Computed values

Within r2SCAN ΔSCF, a Zn atom (neighbours O at 1.97, 2.01 and 2.01 Å; H at 1.65 Å; nearest metal Zn at 2.57 Å; 1.65 Å from the defect) at an O vacancy holding one H (charge +1; as H on metal; the missing O was bonded to 1 In and 2 Zn; nearest metals Zn at 1.7 Å, Zn at 1.7 Å, Zn at 2.8 Å, In at 3.0 Å and In at 3.3 Å) in amorphous In-Ga-Zn oxide (In:Ga:Zn = 1:1:4) (remark: not checked against measurements; a learned potential made the glass; includes a lasting rearrangement of the glass; without the cell's charged background, about 0.2 eV higher per unit of positive charge) is found to have a Zn 2p binding energy relative to the average for zinc in the defect-free film of 0.23 eV.